Calculated properties

- a-HfO$_{2}$ (6.7 OH/nm²), reaction O-H* + Hf(NO3)4 → O-Hf(NO3)3* + HNO3 at a full inhibitor layer of bis(dimethylamino)dimethylsilane (bound by SiMe2(NMe2)2 + H* → SiC4H12N* + C2H7N; 1.7 per nm²), 1.19 nm² supercell: r²SCAN+rVV10 (remark: not checked against measurements; an unconfirmed saddle; one patch of a glass that a learned potential made) transition-state level, with the zero of energy at the separated reactants -1.18 eV, E$_{TS}$(inhibited) − E$_{TS}$(uninhibited), each at its best site 0.39 eV
- hydroxylated monoclinic ZrO$_{2}$ ($\bar{1}$11) surface with a bridging OH density of 4.5 nm⁻², reaction Ru(acac)3 → RuC15H21O6* (in which its C bonds to the surface's O; Ru(acac)3 = tris(acetylacetonato)ruthenium), 1.33 nm² supercell: rev-vdW-DF2//r²SCAN+rVV10 (remark: r2SCAN+rVV10 missed its lab check on barriers; crowded by its periodic images) transition-state level, with the zero of energy at the separated reactants -0.42 eV
- clean (111) surface of copper, reaction Ru(EtCp)2 → Ru(EtCp)* + EtCp* (Ru(EtCp)2 = bis(ethylcyclopentadienyl)ruthenium) at a full inhibitor layer of imidazole (bound by imidazole → C3H3N2* + ½ H2; 6.1 per nm²), 1.48 nm² supercell: r²SCAN+rVV10 (remark: not checked against measurements; a surface atom is drawn up, over an unknown barrier; from a constrained structure, not a true saddle) transition-state level, with the zero of energy at the separated reactants 4.15 eV, transition-state energy relative to the adsorbed state 4.83 eV
- clean (110) surface of tungsten, reaction Ta(NtBu)(NMe2)3 → Ta(NtBu)(NMe2)2* + NMe2* (Ta(NtBu)(NMe2)3 = (tert-butylimido)tris(dimethylamido)tantalum) at a full inhibitor layer of butanethiol (bound by BuSH → C4H9S* + ½ H2; 6.1 per nm²), less one molecule per cell,, 1.48 nm² supercell: optB88-vdW//r²SCAN+rVV10 (remark: not checked against measurements; from a constrained structure, not a true saddle; the reference layer relaxed to a lower form) transition-state level, with the zero of energy at the separated reactants 5.13 eV, transition-state energy relative to the adsorbed state 6.10 eV, E$_{TS}$(inhibited) − E$_{TS}$(uninhibited), each at its best site 8.85 eV
- amorphous RuO$_{2}$ film on Ru(0001) bearing 3.8 OH/nm² (model of the native oxide on Ru), reaction HfCpCl3 → Hf(C5H5)Cl2* + Cl* (HfCpCl3 = trichloro(cyclopentadienyl)hafnium), 1.57 nm² supercell: RPBE//r²SCAN+rVV10 (remark: r2SCAN+rVV10 missed its lab check on barriers; an unconfirmed saddle; its electronic state is in doubt; one patch of a glass that a learned potential made) transition-state level, with the zero of energy at the separated reactants 0.65 eV
- H-terminated Si$_{0.5}$Ge$_{0.5}$(100)-(2×1) (one H per dimer atom), reaction Si-H* + RuO4 → Si-(RuO4·H)*, 1.22 nm² supercell: r²SCAN+rVV10 (remark: this method missed its lab check on barriers; one random arrangement of the alloy) transition-state level, with the zero of energy at the separated reactants -0.34 eV
- wurtzite CoO(0001) with 5.7 bridging OH per nm² (a model of native cobalt oxide), reaction O-H* + Hf(NMe2)4 → O-Hf(NMe2)3* + HNMe2 (Hf(NMe2)4 = tetrakis(dimethylamido)hafnium) at a full inhibitor layer of butylphosphonic acid (bound by BuPO3H2 → PC4H10O3* + H*; 2.8 per nm²), 1.40 nm² supercell: r²SCAN+rVV10 (remark: not checked against measurements; a surface atom is drawn up, over an unknown barrier; an unconfirmed saddle; other bonds change too; the true top may be higher) transition-state level, with the zero of energy at the separated reactants -0.96 eV, transition-state energy relative to the adsorbed state 0.02 eV
- bare (100) face of TiN, reaction [C4H9S]* + InMe3 → Me* + [C4H9S]InMe2 (InMe3 = trimethylindium) at a full inhibitor layer of butanethiol (bound by BuSH → C4H9S* + ½ H2; 5.6 per nm²), 1.78 nm² supercell: optB88-vdW//r²SCAN+rVV10 (remark: not checked against measurements; from a constrained structure, not a true saddle; the constraint may raise the top; the reference layer relaxed to a lower form) transition-state level, with the zero of energy at the separated reactants 1.64 eV
- clean (110) surface of molybdenum, reaction AlCl3 → AlCl2* + Cl* at a full inhibitor layer of aniline (bound by aniline → C6H6N* + ½ H2; 2.6 per nm²), 1.54 nm² supercell: rev-vdW-DF2//r²SCAN+rVV10 (remark: not checked against measurements; the inhibitors move aside, over an unknown barrier) transition-state level, with the zero of energy at the separated reactants 0.39 eV, transition-state energy relative to the adsorbed state 2.01 eV, E$_{TS}$(inhibited) − E$_{TS}$(uninhibited), each at its best site 2.81 eV, ΔE$_{rxn}$ (separated reactants → adsorbed products) -0.21 eV
- a-Al$_{2}$O$_{3}$ (7.2 OH/nm²), reaction O-H* + InCp → O-In* + CpH (InCp = (cyclopentadienyl)indium) at a full inhibitor layer of (dimethylamino)trimethylsilane (bound by SiMe3(NMe2) + H* → SiC3H9* + C2H7N; 2.7 per nm²), 1.11 nm² supercell: ωB97M-V//r²SCAN+rVV10 (remark: not checked against measurements; one patch of a glass that a learned potential made; the slab has a lower form) transition-state level, with the zero of energy at the separated reactants 0.31 eV, transition-state energy relative to the adsorbed state 1.04 eV, E$_{TS}$(inhibited) − E$_{TS}$(uninhibited), each at its best site 0.25 eV, ΔE$_{rxn}$ (separated reactants → adsorbed products) -0.90 eV, net reaction energy with reactants and products at infinite separation -0.37 eV
- clean (0001) surface of ruthenium, reaction Ru(acac)3 → C15H20O6Ru* + H* (by C-H scission; Ru(acac)3 = tris(acetylacetonato)ruthenium), 1.57 nm² supercell: optB88-vdW//r²SCAN+rVV10 (remark: r2SCAN+rVV10 missed its lab check on barriers) transition-state level, with the zero of energy at the separated reactants -2.72 eV
- a-SiO$_{2}$ (4.1 OH/nm²), reaction O-[C3H9Si]* + LaCp3 → O-La(C5H5)2* + [C3H9Si]C5H5 (LaCp3 = tris(cyclopentadienyl)lanthanum) at a full inhibitor layer of (dimethylamino)trimethylsilane (bound by SiMe3(NMe2) + H* → SiC3H9* + C2H7N; 2.8 per nm²), 1.45 nm² supercell: optB88-vdW//r²SCAN+rVV10 (remark: not checked against measurements; a higher saddle may lie on the way; from a constrained structure, not a true saddle; one patch of a glass that a learned potential made; the slab has a lower form; the true top may be higher) transition-state level, with the zero of energy at the separated reactants 1.40 eV